DFT results

At the r2SCAN level, NaTlSiO₄ [Pnma] shows a calculated bandgap of 1.96 eV.
According to HSE06, K₃Ce₃US₈ [R3̄m] has a calculated bandgap of 2.61 eV.
At the r2SCAN level, Mg₄Rh₇Sb₆ [Im3̄m] shows a calculated bandgap of 0.00 eV.
At the HSE06 level, CsReO2F4 [P-421m] shows a calculated bandgap of 5.10 eV.
According to HSE06, RbAg₂BiCl₆ [R3] has a calculated bandgap of 3.87 eV.
At the HSE06 level, Tl₂Ca₃Cl₈ [C2/m] shows a calculated bandgap of 5.64 eV.
At the HSE06 level, Tl₂ZrI₂Cl₄ [C2/m] shows a calculated bandgap of 3.23 eV.
At the HSE06 level, Cr₃SeBr₇ [P3m1] shows a calculated bandgap of 2.41 eV.
At the HSE06 level, CsPb₂CeCl₈ [P2/m] shows a calculated bandgap of 3.98 eV.
According to r2SCAN, ScHfRuGa [P4mm] has a calculated bandgap of 0.00 eV.
According to HSE06, CaLa₂PdPt₂Sn₃ [Amm2] has a calculated bandgap of 0.00 eV.
At the HSE06 level, NaLiThBr₆ [P3̄1c] shows a calculated bandgap of 5.39 eV.
At the r2SCAN level, V₃GeCN [P3̄m1] shows a calculated bandgap of 0.00 eV.
At the r2SCAN level, ScCoIrAl [F-43m] shows a calculated bandgap of 0.00 eV.
According to r2SCAN, Eu(BH4)2 [Pbcn] has a calculated bandgap of 1.51 eV.
When MnPS3 (monoclinic, C2/m) is measured, the optical gap is 3.0 eV. According to HSE06, MnPS₃ (manganese phosphorus trisulfide) [P2₁/c] has a calculated bandgap of 3.16 eV.
According to HSE06, RhIrPd [Pmmn] has a calculated bandgap of 0.00 eV.
According to HSE06, Tl₃Ge₂Br₇ [I4/mmm] has a calculated bandgap of 1.30 eV.
According to HSE06, Sc₂NiRu₃ [R3̄m] has a calculated bandgap of 0.00 eV.
According to r2SCAN, Ag₂Au₃Zn₄ [C2/m] has a calculated bandgap of 0.00 eV.
According to r2SCAN+rVV10, MoTeS [R3m] has a calculated bandgap of 0.60 eV.
At the HSE06 level, Sc2Au8Zn [Immm] shows a calculated bandgap of 0.00 eV.
According to HSE06, C₁₆H₈BrClF₃NO [P1̄] has a calculated bandgap of 3.07 eV.
At the HSE06 level, La2BiAsO6 [Cmc21] shows a calculated bandgap of 3.48 eV.
According to HSE06, Eu₂CuS₃ [Pnma] has a calculated bandgap of 0.00 eV.
According to HSE06, Ca2Pt4Ge3 [Cmce] has a calculated bandgap of 0.00 eV.
According to HSE06, Y₂CoAlO₆ [P2₁/c] has a calculated bandgap of 4.22 eV.
At the HSE06 level, CsMn(CO₃)₂ [P1̄] shows a calculated bandgap of 2.96 eV.
Experiment gives Tm2S3 (cubic) a band gap of 2.43 eV. According to HSE06, Tm₂S₃ (thulium sesquisulfide) [P2₁/m] (remark: 4f levels left out) has a calculated bandgap of 1.98 eV.
At the HSE06 level, SrPd₃Rh₄O₁₂ [Im3̄] shows a calculated bandgap of 0.00 eV.
According to r2SCAN+rVV10, C₃H₈CuN₂O₄ [P2₁/c] has a calculated bandgap of 1.80 eV.
At the HSE06 level, C₁₈H₁₀Cl₂ [P1̄] shows a calculated bandgap of 1.69 eV.